First-principles data

Task: estimate the DFT-r2SCAN result for LaAu3GeAl [P2/m, no. 10].
Answer: D(E) averaged from about 0.2 eV below to about 0.2 eV above EF 0.365 states/eV per atom

Task: estimate the DFT-PBEsol result for NbPF [Cmmm].
Answer: D(E) averaged from about 0.2 eV below to about 0.2 eV above EF 0.453 states/eV per atom